Calculated properties

bare Rh(111), surface Rh atom (bonded to 9 Rh, and to Cl and Mo of the adsorbate; 0.1 Å above the adsorbate-free surface's top heavy atom; one of 2 alike) beside the adsorbed product of the step MoOCl4 → MoOCl3* + Cl*, coverage 1.01 per nm² by RPBE ΔSCF on r2SCAN+rVV10 geometries (remark: its lab check passed, but had no case like this; the product may have lower forms) => core-level Rh 3d5/2 binding energy (from the Fermi level, calibrated to one measured line) 306.91 eV, core-level Rh 3d5/2 binding-energy shift (relative to the substrate's own line) -0.31 eV
Ge, substitutional N dopant complexed with a substitutional Ga dopant, expt. lattice, charge state -1, total spin 1/2, point group ≈ C3v by PBEsol on HSE06 geometries (remark: the cell is far too small for this state; sensitive to the k-mesh) => net spin on all the Ga atoms 0.02 electrons, net spin on all the Ge atoms 0.93 electrons, net spin on all the N atoms 0.05 electrons
N2 (one molecule) on pristine free-standing single-layer InSe, trapped in its well within the hole by r2SCAN+rVV10 => distance of its centre of mass from the sheet's mid-plane 0.00 Å, acute angle between the molecule's axis and the sheet's normal 90 degrees, Bader charge of the molecule -0.43 e, shortest distance from the molecule's N to the sheet's In 2.65 Å, N-N bond length in the molecule 1.118 Å, widening of the opening (mean in-plane move of the nearest atoms away from the guest) 0.25 Å
TS1 for hydrolysis of the Si-N bond by water in the silicon nitride cluster Si(NH2)2(OH)-NHSiH3, aqueous, 6 further explicit waters, in pure water, associative path; at this point: Si-O forms by B3LYP-D4/C-PCM => Si-N distance (bond to the leaving group) 1.724 Å, magnitude of the imaginary frequency 140 cm-1, Si-O distance (forming bond) 2.364 Å, angle between the forming bond and the bond to the leaving group 84 degrees
bare GaN(10-10) surface, band of the symmetric C-H stretch of CH3 bonded to N (2 modes per cell) at the reacting site after the step SiMe3(NMe2) → SiMe3* + NMe2*, supercell cross-section 1.0 nm² by r2SCAN+rVV10 (remark: the product may have lower forms) => harmonic wavenumber (intensity-weighted mean) 2916 cm-1, anharmonic wavenumber (Morse estimate) 2778 cm-1, harmonic wavenumber with D in place of H 2090 cm-1
InP, O substituting for P complexed with O substituting for P, charge +2, C2v symmetry, local vibrational mode: the 4th highest of 6, shared by the defect's O and O by r2SCAN meta-GGA (remark: the structure may be metastable in r2SCAN) => share of the mode's kinetic energy (on one of the defect's two O) 0.47, share of the mode's kinetic energy (on the other of the defect's two O) 0.44, angle of the motion from a ⟨110⟩ direction (for one of the defect's two O) 2 degrees
ScAl (No. 221), vacancy-mediated Hf diffusion, occupying the Sc lattice site, associated with a missing Sc atom by r2SCAN meta-GGA (remark: not checked against measurements) => solute-vacancy binding energy (positive if they attract) 0.06 eV
Si2N2O (No. 36), Ni substituting for Si, spin-polarized, total moment 3 μB at charge state -1 and 2 μB at charge state -2 by r2SCAN meta-GGA (remark: such barriers missed their lab check, and real ones can be far lower) => Marcus capture barrier (electron capture at charge -1) 1.00 eV, Marcus capture barrier (hole capture at charge -2) 1.61 eV
gallium zinc oxide (amorphous, 2 Ga per 1 Zn), O atom (bonded to 2 Ga and 1 Zn at 1.84 to 2.07 Å), pristine structure from quench run 8 by r2SCAN with semicore states (remark: such values missed their lab check; a learned potential made the glass; the sign means little, as η is near 1) => quadrupole coupling C_Q of ¹⁷O -4.92 MHz
bare MgO(100) surface, reaction MgCl2* + CH3CN(g) → MgCl2(CH3CN)* at a top Mg atom (originally bonded to 5 O), 1.41 nm^2 surface supercell by HSE06-D3(BJ)//r2SCAN+rVV10 (remark: not checked against measurements; a state may be metastable) => reaction energy of the ligand's uptake -0.34 eV
C (Fd-3m), interstitial Zn by HSE06 hybrid DFT (remark: a lower state may be missing; not converged with the cell's size; the host's gap may be too narrow; this method missed its lab check) => transition level above valence band (0/-1) 2.68 eV, transition level below conduction band (0/-1) 2.62 eV, transition level above valence band (-1/-2) 4.88 eV, transition level below conduction band (-1/-2) 0.41 eV
Mo3Al (Pm-3n), dissolved Mg, rich limits set by the pure elements or spontaneous vacancies, ignoring other compounds by PBEsol on r2SCAN geometries (remark: the same calculation in r2SCAN missed its lab check; this route is in doubt) => equilibrium activation energy of diffusion by Mo vacancies, from its most stable site (Mo-rich) 7.07 eV, equilibrium activation energy of diffusion by Mo vacancies, from its most stable site (Al-rich) 5.77 eV
ordered ZnSe0.25S0.75 (No. 215), interstitial Cl, alloy with ordered site occupancies by HSE06 hybrid DFT (remark: a lower state may be missing; the guest may have taken a host atom's site; the host's gap may be too narrow; this method missed its lab check) => transition level above valence band (+1/-1) 1.59 eV, transition level below conduction band (+1/-1) 1.44 eV
amorphous Si4O5N2, reaction Si-N + H2 → Si-H + H-N of one molecule with one Si-N bond, at one 1.73 Å bond picked as typical, with the attacked Si bonded to 2 O and 2 N, and the leaving N to 3 Si at angles of 131° and 131° to the bond by r2SCAN+rVV10 (remark: barely checked against measurements; a learned potential made the glass; probably about 0.2 eV too low, to judge by coupled cluster on molecules; the attacked bond doesn't fully break; a higher saddle may lie on the way) => transition-state energy (relative to the free gas and the empty glass) 2.57 eV, activation barrier (from the molecule's lowest state beside the bond) 2.70 eV
gallium zinc oxide (amorphous, 5 Ga per 1 Zn), O atom (bonded to 2 Ga and 1 Zn; 2.79 Å from the defect) at an O vacancy (charge 0; the missing O was bonded to 3 Ga; nearest metals Ga at 1.3 Å, Ga at 1.4 Å, Ga at 3.0 Å, Ga at 3.2 Å and Ga at 3.5 Å) by HSE06 on r2SCAN geometries (remark: such values missed their lab check; a learned potential made the glass; includes a lasting rearrangement of the glass) => quadrupole coupling C_Q of ¹⁷O -5.84 MHz
In-Ga-Zn oxide (amorphous, 10:1:1 metal atomic ratio), In atom (bonded to 5 O; 2.94 Å from the defect) at an O vacancy with one H 2.6 Å away (charge -1; as H on metal; the missing O was bonded to 3 In; the metals nearest to the vacant site are In at 1.9 Å, In at 2.2 Å, In at 2.3 Å, In at 2.9 Å and Zn at 3.2 Å) by LAK on r2SCAN geometries (remark: such values missed their lab check, which had only other elements; a learned potential made the glass; it may ionize in a larger cell; metals trap two of the electrons, and in HSE06 such forms are almost never as stable as charge +1) => quadrupole coupling C_Q of ¹¹⁵In -181 MHz
transition state for the gas-phase ligand-exchange reaction SiF4 + SiH2I2 → SiF3I + SiH2FI, reaction path with spin multiplicity 1 by ωB97X-D3(BJ) => Si-F distance (forming bond) 1.80 Å, Si-F Mayer bond order (forming bond) 0.63
HfSiO4 (I41/amd), Al on Si's site next to P on Si's site, charge +1, spin 1/2, about Cs symmetry, nucleus: Al with 4 O at 1.70 to 1.81 Å, part of the defect, 1.81 Å from the atom with the most spin by PBEsol on HSE06 geometries => net spin on the atom (in its Voronoi cell) -0.005 electrons
GaAs, Si substituting for As complexed with O substituting for As, charge -1, spin 1/2, about C1 symmetry, nucleus: As with 4 Ga at 2.44 to 2.47 Å, 2.47 Å from the atom with the most spin by DD-PBE0 on HSE06 geometries (remark: this charge is never the stable one; the sign means little, as η is near 1) => quadrupole coupling eQVzz/h of ⁷⁵As -17.0 MHz
HfO2/SiO2 on Si0.75Ge0.25(001) strained to Si, added Br atom (bonded to 1 Si at 2.23 Å; 1.5 Å into the amorphous SiO2 from the Si0.75Ge0.25/SiO2 interface at the channel's lower face) at a Si dangling bond (backed by two Ge and one O) with added Br (charge 0; 0.6 Å into the amorphous SiO2 from the Si0.75Ge0.25/SiO2 interface at the channel's lower face) in a stack by HSE06 hybrid DFT (remark: one small model of the interface; the alloy is an ordered stand-in) => intrinsic-atomic-orbital (IAO) charge of Br (ground state) -0.21 e
Ru at the Σ13 (320)[001] STGB in fcc Cu, Cu substitutional site, 1.7 Å off the boundary plane, 1 solute/0.69 nm² by r2SCAN meta-GGA (remark: this method missed its lab check) => segregation energy from a substitutional site in bulk Cu (negative if bound) 0.00 eV
tetragonal (P42/nmc) Hf0.75Zr0.25O2 with Ca on 6.25% of the cation sites and compensating vacancies on 3.12% of the O sites, stress-free, one quasi-random Hf23Zr7Ca2O62 cell by DFT (PBEsol) (remark: not checked against measurements; the tetragonal cell is distorted, and is tetragonal only on average) => shortest edge of the pseudocubic cell 5.091 Å, middle edge of the pseudocubic cell 5.092 Å, longest edge of the pseudocubic cell 5.131 Å
aqueous oxidation of the Si-H bond of Si(OSiH3)(SiH3)2-H (a cluster model of silicon's native oxide) by peracetic acid with HF, +3 explicit H2O, [preassociated etchant] = 1 M, stepwise oxidation by r2SCAN-D4/SMD//B3LYP-D4 (remark: this method missed its lab check) => Gibbs energy barrier at 25 °C (largest rise from the reactants or any minimum reached first) 68.3 kJ/mol, log10 of the Eyring rate per bond in s⁻¹ (25 °C, 1 mol/L of preassociated etchant) 0.8
oxidative addition Pt(CH2CHCH2)2(g) + N2H4(g) → Pt(CH2CHCH2)2(NH2)2(g) by ωB97X-D3(BJ) (remark: a species has a lower, rearranged form) => reaction entropy at 298 K and 1 bar -169.9 J/(mol K), zero-point contribution to the reaction enthalpy 2.2 kJ/mol
a free-standing (101) film of 8 cation layers cut from non-polar orthorhombic (Pbcn) Hf0.5Zr0.5O2, indexed on a 4.9 × 5.7 × 5.2 Å cell, Hf and Zr in alternate planes, with 2 H2O taken up on each face per 41 Å² cell by PBEsol on r2SCAN+rVV10 geometries (remark: not checked against measurements; it may have no barrier to the lower form; sensitive to the arrangement of H; only metastable) => magnitude of the difference between its faces' vacuum levels 0.12 eV
interstitial Sn impurity in a-Si:H with hydrogen concentration of 10 at.%, charge state 0, averaged over cells by r2SCAN+rVV10 on r2SCAN geometries (remark: not checked against measurements; a learned potential made the glass; a saddle is unconfirmed; a lower path may be missing; the glass settles at the lowest site, which raises the barrier) => barrier to migrate 10 Å from its lowest site 2.74 eV
aqueous cleavage of the Si-O bond of SiF-O at a corner of the cube Si8O12, whose other corners bear H (a cluster model of SiO2) by HF2⁻, plus 3 explicit H2O, etchant conc. 1 M, proceeding associatively by ωB97M-V/C-PCM//B3LYP-D4 (remark: this method missed its lab check; in ωB97M-V/SMD it lies below a neighboring minimum, so is no barrier from that side) => Gibbs energy of the third transition state relative to the separated reactants (H transfer, 25 °C) 34.2 kJ/mol
monoclinic ZrO2 (P21/c), La on Zr's site next to a vacancy of O, charge -2, spin 1/2, on the O site with 3 Zr at a mean 2.09 Å, about C1 symmetry, nucleus: O with 4 Zr at 2.15 to 2.25 Å, 2.2 Å from the atom with the most spin by r2SCAN on HSE06 geometries (remark: in a test radical the isotropic part was over 25% off the all-electron value) => isotropic ¹⁷O hyperfine coupling a -4.38 MHz, axial ¹⁷O hyperfine coupling b (A∥ = a + 2b) -4.32 MHz
VSi2 (No. 180), B_{i} diffusion by PBEsol on rescaled r2SCAN geometries (remark: not checked against measurements; reaching this path from the most stable site may cost more) => migration barrier for diffusion in three dimensions (without zero-point energy) 2.30 eV, migration barrier for diffusion in three dimensions (with zero-point energy from r2SCAN) 2.26 eV
(001)-oriented polar orthorhombic Hf0.5Zr0.5O2 (space group Pca2_1) between short-circuited (110)-oriented molybdenum electrodes, 8 cation planes thick, ordered alloy, bcc Mo strained to fit the film, abrupt single-domain model, polarization counted from cubic fluorite, with W in place of all the outermost cations and 1 O added for each outermost cation at its top interface, polarized toward the top interface by r2SCAN+rVV10 (remark: the same calculation in HSE06 missed its lab check) => electron barrier (interface that the polarization points toward) 1.57 eV
gaseous WO(NH2)2, name: diamidooxotungsten by binary-encounter-Bethe (BEB) theory on G0W0 levels//ωB97X-D3(BJ) (remark: not checked against measurements) => total electron-impact ionization cross section at 50 eV 12.6 Å², total electron-impact ionization cross section at 70 eV 13.2 Å², total electron-impact ionization cross section at 100 eV 12.9 Å², total electron-impact ionization cross section at 200 eV 10.3 Å², total electron-impact ionization cross section at 500 eV 6.16 Å², total electron-impact ionization cross section at 1000 eV 3.75 Å²
a single Fe adatom at a B step (with a triangular microfacet) of Ru(0001) by RPBE (remark: the same calculation in r2SCAN+rVV10 missed its lab check on metal adatoms) => adsorption energy at the step's foot, from the free atom (negative if bound) -4.165 eV